First-principles data

Crystal & System & Theory & Remark & Shortest bond between an Ir atom of the adsorbate and an Ir atom of the surface [angstrom] & Shortest adsorbate-to-substrate C–Ir bond distance [angstrom] & Shortest adsorbate-to-substrate O–Ir bond distance [angstrom] & Length of the longest Ir-C bond within the adsorbed species [angstrom] & Length of the longest C-O bond within the adsorbed species [angstrom] & Largest C-C bond length inside the adsorbate [angstrom] \\
\hline
Ir(hfac)(CO)2 adsorbed on Ir(211) precovered with 5.5 O per nm² & 1.82 nm² cell, hfac: hexafluoroacetylacetonate & rev-vdW-DF2 & the layer rearranges into a higher form than its reference, and a lower one may exist; the search may have missed a lower arrangement of the layer & 2.61 & 2.11 & 2.12 & 2.02 & 1.31 & 1.55 \\